O interstitial in the interfacial region of amorphous Al2O3 on the (-201) surface of β-Ga2O3, 4.2 Å into the β-Ga2O3 from interface 1, bonded to 2 O at charge +2, bonded to 3 Ga at charge -2 / r2SCAN meta-GGA (remark: one site in one model; a metastable level in HSE06; not converged with the cell's size; the same calculation in HSE06 missed its lab check) / (-1/-2) charge-state transition level above the valence-band edge of β-Ga2O3 1.97 eV
GaN, (P(N) + V(N)) complex, spin state with total moment 0 μB for defect charge +3 and 1 μB for defect charge +2 / HISS (remark: one charge is never the lowest (negative U); such barriers missed their lab check, and real ones can be far lower) / E_b,n (classical, CC diagram, q = +3 before capture) 1.49 eV / ΔE_b for e⁻ capture (Marcus), initial charge state +3 1.26 eV / classical hole-capture energy barrier from the crossing of the configuration-coordinate curves, initial charge +2 0.00 eV / E_b (Marcus), hole capture, q = +2 0.00 eV